* MoF5 adsorbed on Si-terminated Mo3Si(110) precovered with 14.8 H per nm², 1.35 nm² cell: rev-vdW-DF2 (remark: the layer rearranges into a higher form than its reference, and a lower one may exist; it may split as it lands) nearest-neighbour distance from adsorbate Mo to surface Mo 2.49 angstrom, shortest adsorbate-to-substrate Mo–Si bond distance 2.93 angstrom, shortest adsorbate-to-substrate F–Mo bond distance 2.13 angstrom, shortest adsorbate-to-substrate F–Si bond distance 1.71 angstrom, longest molybdenum-fluorine bond length in the adsorbate 2.23 angstrom